According to r²SCAN, interstitial Cl in tantalum disilicide (TaSi2) (space group P6222, No. 180) (a further low-energy defect structure, host Si shifted out of lattice positions, 5 Si and 2 Ta around the Cl atom, which lies 0.87 Å from the closest ideal Si site) (remark: not checked against measurements) has a relative energy (above r2SCAN's most stable site, which has Cl next to 6 Si and 2 Ta, host Si displaced off the lattice sites; without zero-point energy) of 0.04 eV.

According to RPBE on rescaled r2SCAN geometries, interstitial C in MoN (space group Pnma) (another low site, C takes a site of N and pushes that atom out, C next to 6 Mo, host N displaced off the lattice sites, 0.07 Å from the nearest ideal N site) (remark: not checked against measurements) has a relative energy (above r2SCAN's most stable site, which has C next to 6 Mo, host N displaced off the lattice sites; without zero-point energy) of 0.03 eV.

According to PBEsol on rescaled r2SCAN geometries, interstitial H in titanium silicon carbide (Ti3SiC2) (space group P63/mmc, No. 194) (another low-energy site, H coordinated by 3 Ti, 3 Si and 1 C, 2.03 Å from the nearest ideal Si site) (remark: not checked against measurements) has a relative energy (above r2SCAN's most stable site, which has H next to 2 Ti and 3 Si; without zero-point energy) of 0.01 eV.

At the r2SCAN+rVV10 on rescaled r2SCAN geometries level, interstitial Ar in dititanium nitride (Ti2N) (space group P42/mnm, No. 136) (another low-energy site, Ar with 8 Ti and 4 N neighbors, 1.93 Å from the nearest ideal Ti lattice position) (remark: not checked against measurements) shows a relative energy (above r2SCAN's most stable site, which has Ar next to 6 Ti and 6 N; without zero-point energy) of 0.03 eV.